Computed values

With DFT (PBEsol), we obtain for Co$_{2}$Ni$_{2}$Al$_{3}$ (space group #166) (remark: doubtful) a magnetic moment per atom of 0.4 Bohr magnetons per atom. With DFT (PBEsol), we obtain for a sheet of ZnCl$_{2}$ (lattice fixed to that of NiCl$_{2}$) an electron affinity (EA) of 2.9 eV. Calculations on L10 CoPt (space group P4/mmm) with MEAM (force field) yield an energy per atom referenced to the CsCl-type structure of -327.8 meV/atom. Calculations on Ge$_{3}$Si$_{3}$N$_{8}$ (space group #146) (ε$_{biax}$ = -2.4% in the (10$\bar{1}$0) plane) with PET-OMat-S (machine-learned potential) yield an average volume per atom of 10 Å3/atom. With DFT (PBE), we obtain for KYF$_{4}$ (space group #166) a bulk modulus K of 49 GPa. With DFT (PBEsol), we obtain for Mn$_{2}$PCl (space group #156) (spin polarization neglected) a cell length a of 2.830 Å, a c of 7.399 Å, a volumetric mass density of 5.706 g/cm3 and a mean nearest-neighbour (NN) spacing of 2.204 Å. Calculations on B1 MgS (ε$_{biax}$ = -1% in the (001) plane) with GLLB-SC yield a hole conductivity effective mass (directional harmonic mean) of 0.574 m₀. Calculations on Ga$_{3}$Al$_{3}$As$_{2}$PSb$_{3}$ (space group #157) (P31m ordering, 33% unlike pairs) with PET-OMat-S+D3(BJ) (machine-learned potential) yield an energy per atom referenced to the P31m-ordered phase with 67% unlike pairs of 2.350 meV/atom. With DFT (PBEsol), we obtain for Ru$_{3}$IrO$_{8}$ (space group #65) (ε$_{biax}$ = +2% in the (010) plane, all other strains zero) a density of states N(E) averaged over approximately E$_{F}$ ± 0.4 eV of 0.586 states/eV per atom. Calculations on RbCaF3 (space group Pm-3m) with DFT (PBEsol) yield a softest optical mode frequency at q = 0 (negative if unstable) of 52.21 cm-1, a mean high-frequency relative permittivity of 2.191, a mean long-wavelength refractive index of 1.480 and a refractive index difference n$_{e}$ − n$_{o}$ of 0.000. With SevenNet-0 (machine-learned potential), we obtain for MnRuCo$_{2}$Pt$_{2}$Ni$_{2}$ (space group #123) (ε$_{biax}$ = -1.2% in the (001) plane) (remark: doubtful: it relaxed to a cell whose proportions differ from the given one's by over 8%) an average volume per atom of 13 Å3/atom. With DFT (LDA), we obtain for TaNbC$_{2}$ (space group #187) (ε$_{biax}$ = +1.6% in the (0001) plane) a density of states N(E) averaged over approximately E$_{F}$ ± 0.2 eV of 0.428 states/eV per atom, an avg. Fermi velocity v$_{F}$ of 6.341 10⁵ m/s, a strain energy per atom of 11.86 meV/atom and a half-trace of the in-plane stress tensor (compression negative) of 8.975 GPa. With LDA (VWN), we obtain for TaNb$_{3}$N$_{4}$ (space group #5) (C2 ordering, 44% unlike pairs) a density of states N(E) averaged over approximately E$_{F}$ ± 0.4 eV of 0.116 states/eV per atom. With DFT (PBEsol), we obtain for Ti3NiSi4 (space group Pm) (+2.25% biaxial strain in the (001) plane) a density of states N(E) averaged over approximately E$_{F}$ ± 0.2 eV of 0.499 states/eV per atom, a strain energy per atom of 5.506 meV/atom and a half-trace of the in-plane stress tensor (compression negative) of 2.887 GPa. With PBE+U, we obtain for NiV$_{2}$P$_{2}$O$_{10}$ (space group #14) an E$_{form}$ of -2.5 eV/atom. Calculations on NiCu (space group #65) with WC yield an avg. Fermi velocity v$_{F}$ of 3.236 10⁵ m/s.